Calculated properties

clean MgO(100), surface Mg atom (bonded to 5 O, and to O of the adsorbate; 0.1 Å above the adsorbate-free surface's top heavy atom; one of 2 alike) beside intact adsorbed MoO2Cl2, adsorbate coverage of 0.71 per nm² by HSE06 ΔSCF on r2SCAN+rVV10 geometries (remark: its lab check passed, but had no case like this; a bond of the surface opens) -> Mg 2p3/2 core-level shift with respect to the substrate line 0.75 eV